First-principles data

When CuNi<sub>6</sub>Fe<sub>5</sub> in Cmmm is calculated with DFT (PBEsol), the formation energy from the elements is -0.03 eV atom⁻¹. When CuNaRb<sub>2</sub>F<sub>6</sub> in Fm-3m is calculated with PBEsol+U+D3, the max. atomic spin moment m<sub>s</sub> is 1.123 μB. When In<sub>2</sub>RhIr in Fm-3m is calculated with DFT (PBEsol) (remark: without LO-TO splitting), the highest optical phonon frequency at Γ is 173 cm^-1. When a substitutional In impurity at the Al site (In<sub>Al</sub>) in AlPtFeHf in F-43m (1 out of 8) is calculated with vdW-DF2, the near-Fermi-level density of states (DOS, window half-width ≈ 0.4 eV) is 0.475 states/eV per atom, the spin polarization near the Fermi level is 52.74 %, the total magnetic moment per cell is 7.941 μB and the max. atomic spin moment m<sub>s</sub> is 1.146 μB.